{"formula": "otherwise H-passivated (110) surface of Si", "case": "loss peak (mostly the Si-H stretch of SiH bonded to three Si) in the infrared difference spectrum (after less before, reacting groups only, field normal to the surface, 20 cm-1 line width) of the step BH3(g) → BH2* + H* (at two bonded surface atoms (bare Si and bare Si)), 1.3 nm² cell", "xc": "r2SCAN+rVV10", "remark": "the product may have lower forms", "ν̃_harm [1/cm]": 2138}